Simulation summary

[DFT-r2SCAN] (401) Fe8Co2Si surface (C2/m, #12): work function = 4.79 eV
[DFT-r2SCAN] (11-2) LiMgAg4 surface (C2/m, #12): work function = 4.01 eV
[DFT-r2SCAN] (001) YNiSi2 surface (Cmcm, #63), NM calculation: work function = 4.12 eV
[DFT-r2SCAN] (211) Tm2Ru surface (I4/mcm, #140): work function = 2.72 eV
[r2SCAN+rVV10] (102) Nb6MoRu surface (I4/mmm, #139): work function = 3.73 eV
[DFT-r2SCAN] (100) Ti3Zn2Ga surface (Cmmm, #65): work function = 4.02 eV
[DFT-r2SCAN] (001) BaPd2O4 surface (I41/a, #88): work function = 4.94 eV
[DFT-r2SCAN] Hf2SnP (P63/mmc), (10-12) surface: work function = 3.71 eV
[DFT-PBEsol] (110) B20 chromium monosilicide surface, NM calculation: work function = 5.01 eV; vs observed: CrSi (P213): work function 3.47 eV (298 K)
[r2SCAN+rVV10] (40-3) Ta6Nb5 surface (C2/m, #12): work function = 4.81 eV
[DFT-r2SCAN] (010) InV2O5 surface (Cmcm, #63): work function = 4.66 eV
[DFT-r2SCAN] LuGa3 (Pm-3m), (211) surface: work function = 3.96 eV
[DFT-r2SCAN] NiIrSi (Pnma), (013) surface, no spin: work function = 5.01 eV
[DFT-r2SCAN] (331) MgZr8 surface (Cmcm, #63): work function = 3.75 eV
[DFT-r2SCAN] (001) Zr6Co2N surface (C2/m, #12): work function = 2.96 eV
[DFT-r2SCAN] (001) Zr8C2N3 surface (C2/m, #12): work function = 3.74 eV
[DFT-r2SCAN] (10-10) Sc2Fe3Si surface (P63/mmc, #194): work function = 3.69 eV
[r2SCAN+rVV10] (112) Pd4AuIn3 surface (P4/mmm, #123): work function = 4.69 eV
[DFT-r2SCAN] (111) A15 V3Ir surface: work function = 4.05 eV
[r2SCAN+rVV10] (201) SrPtSi surface (P213, #198): work function = 3.53 eV
[DFT-r2SCAN] (130) Fe2NiB surface (I-4, #82): work function = 4.28 eV
[DFT-r2SCAN] (100) MgAgAs-type ScAuSn surface: work function = 3.87 eV
[r2SCAN+rVV10] (001) BaPb2Bi2 surface (I4/mmm, #139): work function = 3.72 eV
[r2SCAN+rVV10] (10-12) Nd3Bi2Se surface (P-3m1, #164): work function = 3.34 eV
[DFT-r2SCAN] (10-10) Ti3C2As surface (P63/mmc, #194): work function = 4.44 eV
[DFT-r2SCAN] (101) CuV2Te4 surface (C2/m, #12): work function = 5.16 eV
[DFT-r2SCAN] LaNi4Pt (Cmmm), (131) surface: work function = 3.92 eV
[DFT-r2SCAN] (0001) Al6C3N2 surface (R-3m, #166): work function = 3.64 eV
[DFT-r2SCAN] (10-1) La5Pt2O12 surface (C2/m, #12): work function = 3.59 eV
[DFT-r2SCAN] (110) VFe4Co surface (P4/mmm, #123): work function = 4.83 eV
[DFT-r2SCAN] (11-22) WCo3 surface (P-6m2, #187): work function = 4.06 eV
[DFT-r2SCAN] Fe5Ir (Cmmm), (101) surface: work function = 3.95 eV